Computed values

1. CdSnTe₃(112̄0) slab (R3m, #160), film thickness 4.4 Å: DFT-PBEsol electron affinity 3.91 eV
2. ordered ZnS₀.₅Se₀.₅ (R3m, #160), Cl_S defect (site 2 of 2), on 1 of 8 sublattice sites: AM05 (remark: doubtful: it includes the strain energy of another functional's geometry) substitution energy 1.67 eV
3. AlCoPt (I4mm, #107): DFT-PBEsol density of states within about 0.2 eV of the Fermi level 1.111 states/eV per atom, mean Fermi velocity 2.634 10⁵ m/s, spin polarisation near the Fermi level -55.27 %, largest spin moment on one atom 0.809 μB
4. ordered K₂AgSb₀.₅As₀.₅ (Amm2, #38): DFT-PBE electron effective mass 0.28 m_e